First-principles data

DFT-HSE06 run on Cs₃Ba₂PaS₆ (space group C2/m, no. 12) finished: computed E_g (direct) = 3.38 eV, computed band-gap energy (incl. SOC) = 3.27 eV, computed lowest direct bandgap including spin-orbit interaction = 3.28 eV
DFT-r2SCAN run on AgAu₁₀Ga₂ (space group Fmmm, no. 69) finished: average volume per atom = 18.9 Å^3/atom
DFT-r2SCAN run on YCo4Sn4Ge2 (space group I-42m) (remark: metallic, and in good metals electrons carry most of the heat) finished: Pugh's ratio B/G = 2.19, longitudinal elastic wave velocity (v_l) = 4.87 km s⁻¹, sound velocity v_T (shear mode) = 2.60 km s⁻¹, mean sound speed = 2.90 km s⁻¹, Debye temperature θ_D = 333 K, minimum lattice thermal conductivity κ_min = 0.83 W/(m·K)
DFT-r2SCAN run on AlGe (space group Cmc2₁, no. 36) finished: stiffness matrix element C11 = 127 GPa, stiffness matrix element C12 = 18.3 GPa, stiffness matrix element C13 = 14.6 GPa, stiffness matrix element C22 = 160 GPa, stiffness matrix element C23 = 51.0 GPa, stiffness matrix element C33 = 164 GPa
DFT-r2SCAN run on Co₂Sn₃ (space group C2/c, no. 15) finished: number of electrons in occupied 3d states per Co atom = 8.0, occupied Co 3d band centre relative to E_F = -1.61 eV, number of electrons in occupied 5s states per Sn atom = 1.5, occupied Sn 5s band centre relative to E_F = -7.24 eV, number of electrons in occupied 5p states per Sn atom = 2.6, occupied Sn 5p band centre relative to E_F = -3.19 eV
DFT-r2SCAN run on Ni6Pt (space group C2/m) finished: Drude plasma frequency = 5.93 eV, root-mean-square Fermi velocity = 3.49 ×10⁵ m/s, product of electrical resistivity ρ and carrier mean free path λ = 6.58 ×10⁻¹⁶ Ω m², smallest principal plasma frequency = 5.55 eV, maximum plasma energy ħω_p = 6.53 eV, resistivity × MFP along the best axis = 5.16 ×10⁻¹⁶ Ω m²
r2SCAN+U run on Sr3CaMnTi3O12 (space group Pma2) finished: average QTAIM charge of Sr = 1.62 e, average QTAIM charge of Ca = 1.64 e, average QTAIM charge of Mn = 2.02 e, average QTAIM charge of Ti = 2.38 e, average QTAIM charge of O = -1.30 e
r2SCAN+rVV10 run on C₇H₆N₂S (space group P2₁/m, no. 11) finished: average QTAIM charge of C = 0.21 e, average QTAIM charge of H = 0.21 e, average QTAIM charge of N = -1.33 e, average QTAIM charge of S = -0.08 e
DFT-r2SCAN run on Ca₂PdZn₁₆ (space group R3m, no. 160) finished: maximum ρλ over the transport axes = 19.5 ×10⁻¹⁶ Ω m²
DFT-r2SCAN run on Sc₃N₂S (space group P6₃/mmc, no. 194) finished: average volume per atom = 13.3 Å^3/atom
DFT-HSE06 run on NaTaS3 (space group C2/c) finished: computed band gap = 2.24 eV
DFT-r2SCAN run on K₂CeW₃O₁₂ (space group R-3m, no. 166) finished: average atomic basin volume of potassium from Bader analysis = 23.6 Å³, average atomic basin volume of cerium from Bader analysis = 15.8 Å³, average atomic basin volume of tungsten from Bader analysis = 8.6 Å³, average atomic basin volume of oxygen from Bader analysis = 16.0 Å³
DFT-r2SCAN run on Sr3PdP4 (space group Immm) finished: abs. cross section per particle volume (small sphere in water, 400–700 nm) = 12 μm²/μm³, abs. cross section per particle volume (small sphere in water, 700–1350 nm) = 3.0 μm²/μm³
DFT-r2SCAN run on Ta₅Zn (space group P4/mmm, no. 123) finished: number of electrons in occupied 5d states per Ta atom = 4.1, occupied Ta 5d band centre relative to E_F = -1.83 eV, number of electrons in occupied 3d states per Zn atom = 9.9, occupied Zn 3d band centre relative to E_F = -7.25 eV
DFT-r2SCAN run on LaCu3S3 (space group P-31m) finished: computed E_g (direct) = 1.67 eV
DFT-r2SCAN run on CaPd₄In₈ (space group I4/mmm, no. 139) finished: modulus of rigidity = 36.5 GPa, Young's modulus of elasticity = 96.3 GPa, Poisson's ratio = 0.32, crystallographic density D_x = 8.64 g/cc, hydrostatic bulk modulus = 88.8 GPa, A^U = 0.13
DFT-r2SCAN run on Sc₄Pt₂Cu₃ (space group P-3m1, no. 164) finished: Sc 3d contribution to N(E_F) in states per eV per Sc atom = 0.79, Pt 5d contribution to N(E_F) in states per eV per Pt atom = 0.15, Cu 3d contribution to N(E_F) in states per eV per Cu atom = 0.082
DFT-r2SCAN run on Tm4Ni13C4 (space group Cmmm) finished: number of electrons in occupied 5d states per Tm atom = 2.2, occupied Tm 5d band centre relative to E_F = -2.97 eV, number of electrons in occupied 3d states per Ni atom = 8.8, occupied Ni 3d band centre relative to E_F = -2.20 eV, number of electrons in occupied 2p states per C atom = 3.5, occupied C 2p band centre relative to E_F = -5.71 eV
DFT-r2SCAN run on LaGe (space group Cmcm, no. 63) finished: Drude plasma frequency = 2.93 eV, root-mean-square Fermi velocity = 3.76 ×10⁵ m/s, product of electrical resistivity ρ and carrier mean free path λ = 22.3 ×10⁻¹⁶ Ω m², smallest principal plasma frequency = 2.46 eV, maximum plasma energy ħω_p = 3.26 eV, resistivity × MFP along the best axis = 18.8 ×10⁻¹⁶ Ω m²
r2SCAN+U run on Ba₂Cu₂CrF₁₂ (space group P-1, no. 2) finished: unsigned quadrupole coupling constant (QCC) of Cu = 103 MHz, highest zero-field quadrupole resonance frequency of the Cu nuclei = 55.9 MHz, electric field gradient V_zz at Cr = -7.76 ×10²¹ V/m², electric field gradient asymmetry η at the chromium nucleus = 0.28, unsigned quadrupole coupling constant (QCC) of Cr = 28.2 MHz, highest zero-field quadrupole resonance frequency of the Cr nuclei = 14.3 MHz
DFT-r2SCAN run on Na₃Ta₃WN₈ (space group R-3m, no. 166) finished: hull distance = 67 meV per atom, cohesive energy = 5.81 eV/atom, crystallographic density D_x = 8.00 g/cc, heat of formation with spin-orbit effects included = -0.914 eV/atom
DFT-r2SCAN run on Pd₅TeSe₈ (space group Cm, no. 8) finished: Drude plasma frequency = 2.03 eV, root-mean-square Fermi velocity = 2.77 ×10⁵ m/s, product of electrical resistivity ρ and carrier mean free path λ = 35.4 ×10⁻¹⁶ Ω m², smallest principal plasma frequency = 1.40 eV, maximum plasma energy ħω_p = 2.70 eV, resistivity × MFP along the best axis = 21.4 ×10⁻¹⁶ Ω m²
r2SCAN+rVV10 run on SrCaMgSbAs (space group Cmc2₁, no. 36) finished: computed band gap = 1.38 eV
DFT-r2SCAN run on Sc₃Mg₃PtSi₂ (space group P-62m, no. 189) finished: Drude plasma frequency = 2.52 eV, root-mean-square Fermi velocity = 4.13 ×10⁵ m/s, product of electrical resistivity ρ and carrier mean free path λ = 35.7 ×10⁻¹⁶ Ω m², smallest principal plasma frequency = 1.74 eV, maximum plasma energy ħω_p = 3.61 eV, resistivity × MFP along the best axis = 19.5 ×10⁻¹⁶ Ω m²